Calculated properties

Al on Si's site next to a vacancy of O in Si2N2O in Cmc21 (charge -1, atom: N with 2 Si at 1.69 Å and 1 Al at 1.85 Å, 1.9 Å from the defect) was studied in HSE06 ΔSCF on r²SCAN geometries (remark: such values missed their lab check), where its core-level N 1s binding-energy shift (relative to the perfect crystal) equals -1.58 eV.
An N atom (in C2H6N; bonded to 2 C, and to C of the surface) of reacted Sn(NMe2)4 (split into C4H12N2Sn (with no bond to the surface), C2H6N (on Si) and C3H9N (with CH3 from the slab, with no bond to the surface)) on α-cristobalite SiO2(101) surface with 2.4 OSi(CH3)3 and 2.4 OH groups per nm² (adsorption density 0.61 nm⁻²) was studied in HSE06 ΔSCF on r²SCAN+rVV10 geometries (remark: not checked against measurements; one of several forms of this termination; other products may be lower), where its core-level N 1s binding-energy shift (relative to N bonded to 2 C and Sn in gaseous Sn(NMe2)4) equals 1.09 eV.
Within HSE06 ΔSCF on r²SCAN geometries, a P atom occupying a N lattice site in AlN (aluminum nitride) (charge 0, atom: N with 4 Al at 1.90 to 1.91 Å, 4.9 Å from the defect) (remark: such values missed their lab check) is found to have a core-level N 1s binding-energy shift (relative to the perfect crystal) of 0.16 eV.
An N atom (in C6H18HfN3; bonded to 2 C and Hf; one of 2 alike) of the adsorbed product of the step Hf(NMe2)4 → Hf(NMe2)3* + NMe2* on clean (110) surface of GaAs (adsorption density 0.74 nm⁻²) was studied in PBEsol ΔSCF on r²SCAN+rVV10 geometries (remark: not checked against measurements; the product may have lower forms), where its core-level N 1s binding-energy shift (relative to N bonded to 2 C and Hf in gaseous Hf(NMe2)4) equals 0.21 eV.
Within PBEsol ΔSCF on r²SCAN+rVV10 geometries, an N atom (in C4H14N3Ti; bonded to 2 C and Ti; accepting an H bond from N; one of 2 alike) of the adsorbed product of the step N-Ti(NMe2)3* + NH3 → N-Ti(NH2)(NMe2)2* + HNMe2 (earlier: Ti(NMe2)4 binds at N-H and loses NMe2 as HNMe2) on NH2- and NH-covered beta-phase Si3N4(0001) (6.0 and 6.0 per nm², respectively) (adsorption density 0.67 nm⁻²) (remark: not checked against measurements; the product may have lower forms) is found to have a core-level N 1s binding-energy shift (relative to N bonded to 2 C and Ti in gaseous Ti(NMe2)4) of -0.82 eV.
N on Se's site next to interstitial H in 2H-WSe2 in P63/mmc (2H polytype, at the measured lattice, charge 0, atom: N with 1 H at 1.02 Å and 3 W at 2.10 Å, part of the defect) was studied in r²SCAN ΔSCF (remark: such values missed their lab check), where its core-level N 1s binding-energy shift (relative to N on Se's site at charge -1) equals 1.87 eV, its initial-state part of the N 1s shift (relative to N on Se's site at charge -1) equals 1.31 eV and its final-state (screening) part of the N 1s shift (relative to N on Se's site at charge -1) equals 0.56 eV.
Within PBEsol ΔSCF on HSE06 geometries, an N atom (bonded to 4 Si at 1.79 to 1.97 Å; 1.9 Å into the amorphous Si3N4 from the interface) in a stack of Si3N4/Si(001) (remark: atoms' shifts narrowly missed their lab check; one small model of the interface) is found to have a core-level N 1s binding-energy shift (relative to the mean line inside the amorphous Si3N4) of 1.23 eV, an initial-state part of the N 1s shift (relative to the mean line inside the amorphous Si3N4) of 1.75 eV and a final-state (screening) part of the N 1s shift (relative to the mean line inside the amorphous Si3N4) of -0.52 eV.
An N atom (bonded to 3 Ga at 1.94 to 1.98 Å and 1 Al at 1.99 Å; 2.4 Å from the defect's centre; 0.7 Å into the GaN from the interface at the N face (000-1) of GaN) at interstitial H (charge -1; 2.2 Å into the GaN from the interface at the N face (000-1) of GaN) in a stack of Al2O3 on GaN(0001) was studied in HSE06 ΔSCF (remark: atoms' shifts narrowly missed their lab check; one small model of the interface; the glass has partly ordered), where its core-level N 1s binding-energy shift (relative to the same atom without the defect) equals -0.70 eV.
Within r²SCAN ΔSCF on r²SCAN+rVV10 geometries, an N atom (in C2H6N; bonded to 2 C, and to Si of the surface) of reacted Sn(NMe2)4 (split into C2H6NSn (on Si and Ti), 2 × C2H6N (on Ti) and C2H6N (on Si)) on TiSi2(001) (Strukturbericht C54, clean surface) (adsorption density 0.64 nm⁻²) (remark: not checked against measurements; the thin slab distorts; the surface is metastable, as it has a lower form; other products may be lower) is found to have a core-level N 1s binding-energy shift (relative to N bonded to 2 C and Sn in gaseous Sn(NMe2)4, after adding the adsorbate-free surface's work function) of -1.11 eV, an initial-state part of the N 1s shift (relative to N bonded to 2 C and Sn in gaseous Sn(NMe2)4, after adding the adsorbate-free surface's work function) of 0.66 eV and a final-state (screening) part of the N 1s shift (relative to N bonded to 2 C and Sn in gaseous Sn(NMe2)4, after adding the adsorbate-free surface's work function) of -1.77 eV.
An N atom (in C4H12NSi; bonded to 2 C and Si; accepting an H bond from O) of the adsorbed product of the step O-H* + SiH2(NEt2)2 → O-SiH2(NEt2)* + HNEt2 on hydroxylated α-Al2O3 (0001) facet with bridge-bonded OH at a surface concentration of 15.3/nm² (adsorption density 0.73 nm⁻²) was studied in r²SCAN ΔSCF on r²SCAN+rVV10 geometries (remark: not checked against measurements; the product may have lower forms), where its core-level N 1s binding-energy shift (relative to N bonded to 2 C and Si in gaseous SiH2(NEt2)2) equals -0.73 eV, its initial-state part of the N 1s shift (relative to N bonded to 2 C and Si in gaseous SiH2(NEt2)2) equals 0.03 eV and its final-state (screening) part of the N 1s shift (relative to N bonded to 2 C and Si in gaseous SiH2(NEt2)2) equals -0.76 eV.
Within HSE06 ΔSCF on r²SCAN+rVV10 geometries, an N atom (bonded to 2 C, and to Hf of the surface) of intact adsorbed pyridine on amorphous HfO2 with 6.7 F per nm² (coverage 0.84 per nm²) (remark: not checked against measurements; one small patch, and a learned potential made the glass; the surface is metastable, as it has a lower form) is found to have a core-level N 1s binding-energy shift (relative to N bonded to 2 C in gaseous pyridine) of 0.91 eV.
An N atom (in C2H6N; bonded to 2 C, and to 2 Mo of the surface) of reacted Mo(NtBu)2(NMe2)2 (split into C10H24MoN3 (on Mo) and C2H6N (on Mo)) on bare (110)-oriented molybdenum surface (adsorption density 0.65 nm⁻²) was studied in RPBE ΔSCF on r²SCAN+rVV10 geometries (remark: not checked against measurements; other products may be lower), where its core-level N 1s binding-energy shift (relative to N bonded to 2 C and Mo in gaseous Mo(NtBu)2(NMe2)2, after adding the adsorbate-free surface's work function) equals -0.05 eV.
An N atom (bonded to 3 H, and to Ru of the surface) of intact adsorbed NH3 on bare (0001)-oriented ruthenium surface (adsorption density 0.99 nm⁻²) was studied in r²SCAN ΔSCF on r²SCAN+rVV10 geometries (remark: not checked against measurements), where its core-level N 1s binding-energy shift (relative to N bonded to 3 H in gaseous NH3, after adding the adsorbate-free surface's work function) equals -0.54 eV, its initial-state part of the N 1s shift (relative to N bonded to 3 H in gaseous NH3, after adding the adsorbate-free surface's work function) equals 3.04 eV and its final-state (screening) part of the N 1s shift (relative to N bonded to 3 H in gaseous NH3, after adding the adsorbate-free surface's work function) equals -3.58 eV.
Within r²SCAN ΔSCF on r²SCAN+rVV10 geometries, an N atom (bonded to 2 C and Si, and to Zn of the surface; one of 2 alike) of intact adsorbed SiMe2(NMe2)2 on bare amorphous InGaZnO4 (coverage 0.86 per nm²) (remark: not checked against measurements; one small patch, and a learned potential made the glass) is found to have a core-level N 1s binding-energy shift (relative to N bonded to 2 C and Si in gaseous SiMe2(NMe2)2) of 2.15 eV, an initial-state part of the N 1s shift (relative to N bonded to 2 C and Si in gaseous SiMe2(NMe2)2) of 3.44 eV and a final-state (screening) part of the N 1s shift (relative to N bonded to 2 C and Si in gaseous SiMe2(NMe2)2) of -1.29 eV.
An N atom (bonded to 3 Si at 1.70 to 1.71 Å; 3.7 Å into the amorphous Si4O5N2 from the interface) in a stack of Si4O5N2 on Si(001) was studied in HSE06 ΔSCF (remark: atoms' shifts narrowly missed their lab check; one small model of the interface), where its core-level N 1s binding-energy shift (relative to the mean line inside the amorphous Si4O5N2) equals 0.03 eV.
Within RPBE ΔSCF on r²SCAN+rVV10 geometries, an N atom (bonded to 2 C and Ta; N-C 1.45 to 1.46 Å, N-Ta 2.04 Å; one of 2 alike) of intact adsorbed Ta(NMe2)5 on p(2×2)-O/Ir(111) (0.25 ML, fcc hollow) (adsorption density 0.98 nm⁻²) (remark: not checked against measurements; at best metastable, as a reacted form is lower; the hole is probably overscreened in this small cell) is found to have a core-level N 1s binding-energy shift (relative to N bonded to 2 C and Ta in gaseous Ta(NMe2)5, 1.45, 1.45 and 2.04 Å from its heavy neighbours, after adding the adsorbate-free surface's work function) of 0.46 eV.
Within HSE06 ΔSCF on r²SCAN+rVV10 geometries, an N atom (in C9H17HfN2; bonded to 2 C and Hf; one of 2 alike) of the adsorbed product of the step Si-H* + HfCp(NMe2)3 → Si-Hf(C5H5)(NMe2)2* + HNMe2 on Si(100)-(2×1), with one H on each dimer atom (coverage 0.85 per nm²) (remark: not checked against measurements; the product may have lower forms) is found to have a core-level N 1s binding-energy shift (relative to N bonded to 2 C and Hf in gaseous HfCp(NMe2)3) of -0.20 eV.
Within PBEsol ΔSCF on r²SCAN+rVV10 geometries, an N atom (in C6H6N; bonded to H and C, and to 2 Cu of the surface) of the adsorbed product of the step aniline → NHPh* + H* (aniline dissociates at a bond to H) on bare (111)-oriented copper surface (adsorption density 1.14 nm⁻²) (remark: not checked against measurements; the product may have lower forms) is found to have a core-level N 1s binding-energy shift (relative to N bonded to 2 H and C in gaseous aniline, after adding the adsorbate-free surface's work function) of -2.40 eV.
An N atom (bonded to 2 C and Si, and to Ti of the surface; one of 2 alike) of intact adsorbed SiMe2(NMe2)2 on clean (100) surface of TiN (adsorption density 0.86 nm⁻²) was studied in PBEsol ΔSCF on r²SCAN+rVV10 geometries (remark: not checked against measurements; the hole is probably overscreened in this small cell), where its core-level N 1s binding-energy shift (relative to N bonded to 2 C and Si in gaseous SiMe2(NMe2)2, after adding the adsorbate-free surface's work function) equals -0.13 eV.
Within r²SCAN ΔSCF, a defect pair of a vacant N site and a H interstitial defect in cubic boron nitride (charge 0, atom: N with 4 B at 1.52 to 1.56 Å, 2.1 Å from the defect) (remark: such values missed their lab check) is found to have a core-level N 1s binding-energy shift (relative to the perfect crystal) of -0.26 eV, an initial-state part of the N 1s shift (relative to the perfect crystal) of -0.30 eV and a final-state (screening) part of the N 1s shift (relative to the perfect crystal) of 0.04 eV.
Within PBEsol ΔSCF on HSE06 geometries, an N atom (bonded to 2 Si at 1.64 to 1.66 Å with an angle of 117°; 2.7 Å from the defect's centre; 3.5 Å into the amorphous Si3N4 from the interface at the Ga face (0001) of GaN) at an N vacancy (charge +1; 5.1 Å into the amorphous Si3N4 from the interface at the Ga face (0001) of GaN) in a stack of GaN/Si3N4 heterostructure formed on the polar surfaces of GaN (remark: atoms' shifts narrowly missed their lab check; one small model of the interface; includes a wider rearrangement of the stack; atoms move off their sites) is found to have a core-level N 1s binding-energy shift (relative to the same atom without the defect) of -1.54 eV, an initial-state part of the N 1s shift (relative to the same atom without the defect) of -1.13 eV and a final-state (screening) part of the N 1s shift (relative to the same atom without the defect) of -0.41 eV.
Within r²SCAN ΔSCF on r²SCAN+rVV10 geometries, an N atom (in C2H7NOZr; bonded to 2 C and Zr, and to Zr of the surface) of the adsorbed product of the step (O)2Zr(NMe2)2* + H2O → (O)2Zr(NMe2)(OH)* + HNMe2 (earlier: Zr(NMe2)4 binds at O-H and loses NMe2 as HNMe2, then the grafted group loses NMe2 as HNMe2 to another O-H) on hydroxylated monoclinic ZrO2(-111) surface (4.5 bridging OH/nm²) (adsorption density 0.75 nm⁻²) (remark: not checked against measurements; the product may have lower forms) is found to have a core-level N 1s binding-energy shift (relative to N bonded to 2 C and Zr in gaseous Zr(NMe2)4) of -0.67 eV, an initial-state part of the N 1s shift (relative to N bonded to 2 C and Zr in gaseous Zr(NMe2)4) of 0.34 eV and a final-state (screening) part of the N 1s shift (relative to N bonded to 2 C and Zr in gaseous Zr(NMe2)4) of -1.01 eV.
A defect pair of a N atom occupying an O lattice site and a N atom occupying an O lattice site in zircon-type hafnium silicate (charge 0, atom: N with 1 N at 1.53 Å, 1 Si at 1.73 Å and 2 Hf at 2.23 to 2.24 Å, part of the defect) was studied in PBEsol ΔSCF on r²SCAN geometries (remark: such values missed their lab check), where its core-level N 1s binding-energy shift (relative to N on O's site at charge -1) equals 2.81 eV.
An N atom (in C8H22MoN4; bonded to 2 C and Mo, and to W of the surface; N-C 1.45 to 1.47 Å, N-Mo 2.20 Å, N-surface W 2.12 Å) of reacted Mo(NMe2)4 (split into C8H22MoN4 (on W) and 2 × H (on W)) on bare (110)-oriented tungsten surface (adsorption density 0.88 nm⁻²) was studied in PBEsol ΔSCF on r²SCAN+rVV10 geometries (remark: not checked against measurements; other products may be lower), where its core-level N 1s binding-energy shift (relative to N bonded to 2 C and Mo in gaseous Mo(NMe2)4, after adding the adsorbate-free surface's work function) equals 0.54 eV.
An N atom (bonded to 3 H, and to Al of the surface) of intact adsorbed NH3 on bare (111)-oriented aluminum surface (adsorption density 0.91 nm⁻²) was studied in RPBE ΔSCF on r²SCAN+rVV10 geometries (remark: not checked against measurements), where its core-level N 1s binding-energy shift (relative to N bonded to 3 H in gaseous NH3, after adding the adsorbate-free surface's work function) equals -0.85 eV.
Within r²SCAN ΔSCF, an N atom (bonded to 5 Ti at 2.00 to 2.15 Å; 2.1 Å from the defect's centre; 1.1 Å into the electrode from the electrode's outer plane that the polarization points towards) (the higher in binding energy of 2 such) at a Ti vacancy (in the electrode's outer plane that the polarization points towards) in a stack of TiN(111)–orthorhombic Hf0.5Zr0.5O2–TiN(111) sandwich structure with its oxygen content raised by 5.6 atoms/nm² (remark: atoms' shifts narrowly missed their lab check; one small model of the interface; the oxide has a head-to-head domain wall) is found to have a core-level N 1s binding-energy shift (relative to the same atom without the defect) of -0.66 eV.
A H interstitial defect in GaN (gallium nitride) (charge +1, atom: N with 1 H at 1.01 Å and 3 Ga at 1.95 Å, 1.0 Å from the defect) was studied in r²SCAN ΔSCF (remark: such values missed their lab check), where its core-level N 1s binding-energy shift (relative to the perfect crystal) equals 1.32 eV, its initial-state part of the N 1s shift (relative to the perfect crystal) equals 0.93 eV and its final-state (screening) part of the N 1s shift (relative to the perfect crystal) equals 0.39 eV.
An N atom (bonded to 3 Si at 1.68 to 1.71 Å; 3.6 Å into the amorphous Si3N4 from the interface at the N face (000-1) of Al0.25Ga0.75N) in a stack of Si3N4 on the polar faces of Al0.25Ga0.75N was studied in PBEsol ΔSCF on HSE06 geometries (remark: atoms' shifts narrowly missed their lab check; one small model of the interface; includes this model's interface dipole), where its core-level N 1s binding-energy shift (relative to the mean line inside the Al0.25Ga0.75N) equals -0.15 eV, its initial-state part of the N 1s shift (relative to the mean line inside the Al0.25Ga0.75N) equals -0.96 eV and its final-state (screening) part of the N 1s shift (relative to the mean line inside the Al0.25Ga0.75N) equals 0.81 eV.